First-principles data

LDA predicts that trigonal Pt3Co4Ni3 (P3m1, trigonal) (remark: doubtful: it includes the strain energy of another functional's geometry) has a formation enthalpy of 0.07 eV atom⁻¹.

r²SCAN gives monoclinic SnCd3Te3S (Cm, monoclinic) an average volume per atom of 30.9 A^3/atom.

r²SCAN gives monoclinic CaSiP2O8 (C2/c, monoclinic) an energy at which optical absorption first reaches 10 per micrometre of 8.002 eV, a power reflection coefficient at 589 nm of 6.383 %, a refractive index at a wavelength of 589 nm of 1.676, an Im(ñ) at 589 nm of 0.000, a refractive index at a wavelength of 193 nm of 1.866 and an Im(ñ) at 193 nm of 0.000.

r²SCAN gives tetragonal ZrSc2SrO6 (P4/mmm, tetragonal) a harmonic mean of the directional hole effective masses of 0.993 mₑ.